DFT results

Formula	Space group	Method	Remark	Density [g/cm³]	measured
SrPdAgSn2	#119	DFT-r2SCAN	-	7.25	-
Ni4Pd4Pt	#139	DFT-r2SCAN	-	11.9	-
Ca2Pt4Ge3As	#115	DFT-r2SCAN	-	10.1	-
Ru (ruthenium)	#42	DFT-r2SCAN	-	12.3	Ru (hcp, P63/mmc): density = 12.36 g/cm³ (293 K, X-ray diffraction)
Y8Cu7MgO20	P1	DFT-r2SCAN	-	5.28	-
YCo4B	#191	DFT-r2SCAN	-	7.54	-
Ca2Rh3PtSb4	#115	DFT-r2SCAN	-	8.23	-
Sm5Si3C	#193	DFT-r2SCAN	-	6.53	-
SrIrO3	C2/c	DFT-r2SCAN	elastically unstable	8.07	-
SrCaMnWO6	#216	r2SCAN+U	-	5.99	-
La2RuCu	#11	DFT-r2SCAN	-	7.61	-
Ca7Bi3O2	#65	r2SCAN+rVV10	-	5.30	-
CrNiAs2	#58	DFT-r2SCAN	-	6.98	-
V3Mn2Al	#99	DFT-r2SCAN	-	5.94	-
VCr3As4	#10	DFT-r2SCAN	-	6.28	-
CuO	C2/m	DFT-r2SCAN	-	6.72	CuO (C2/c): density = 6.4 g/cm³ (293 to 298 K)
K2ZnBr3Cl	#11	r2SCAN+rVV10	-	3.23	-
SrAuGa2Sn	Imm2	DFT-r2SCAN	-	7.78	-
LaCuSn2	#63	DFT-r2SCAN	-	7.47	-
BiMo2O7(O3)	P21/m	r2SCAN+rVV10	-	5.10	-
fcc barium	-	DFT-r2SCAN	elastically unstable	3.40	Ba (bcc (A2), Im-3m): density = 3.61 g/cm³ (298 K)
Sr2Pt3Sn4Ge	#115	DFT-r2SCAN	-	9.16	-
Ba2PtAg3Sn4	#115	DFT-r2SCAN	-	8.02	-
TiFeIrZn	#119	DFT-r2SCAN	-	10.9	-